Calculated properties

SCAN run on cubic RhAl3 in Pm-3n finished: energy of formation = -0.7 eV per atom
optB86b-vdW run on tetragonal Ir2ZnGa in P4/mmm finished: energy of formation = -0.3 eV per atom